Simulation summary

Calculations on tetragonal V₄Mo₃Sn (space group P4/mmm, tetragonal) with r2SCAN meta-GGA yield a Vzz at the V nucleus of -2.58 ×10²¹ V/m², a V quadrupolar asymmetry parameter ηQ of 0.91, a magnitude of CQ(V) of 3.25 MHz, a highest ν_NQR(V) of 0.634 MHz, a Vzz at the Sn nucleus of 1.86 ×10²¹ V/m² and a Sn quadrupolar asymmetry parameter ηQ of 0.00.
With r2SCAN meta-GGA, we obtain for hexagonal YPdIn (space group P6̄2m, hexagonal) a Vzz at the Y nucleus of 2.27 ×10²¹ V/m², an Y quadrupolar asymmetry parameter ηQ of 0.51, a Vzz at the In nucleus of -6.02 ×10²¹ V/m², an In quadrupolar asymmetry parameter ηQ of 0.42, a magnitude of CQ(In) of 112 MHz and a highest ν_NQR(In) of 18.5 MHz.
With r2SCAN meta-GGA, we obtain for CaRhPdSn2 (space group P4/nmm) a Vzz at the Ca nucleus of 0.22 ×10²¹ V/m², a Ca quadrupolar asymmetry parameter ηQ of 0.00, a magnitude of CQ(Ca) of 0.222 MHz, a highest ν_NQR(Ca) of 0.048 MHz, a Vzz at the Rh nucleus of 1.59 ×10²¹ V/m² and a Rh quadrupolar asymmetry parameter ηQ of 0.00.
Calculations on CsSn2VBr8 (space group P-1) with r2SCAN+U+rVV10 yield a Vzz at the Cs nucleus of 3.93 ×10²¹ V/m², a Cs quadrupolar asymmetry parameter ηQ of 0.95, a magnitude of CQ(Cs) of 0.326 MHz, a highest ν_NQR(Cs) of 0.063 MHz, a Vzz at the Sn nucleus of -6.94 ×10²¹ V/m² and a Sn quadrupolar asymmetry parameter ηQ of 0.17.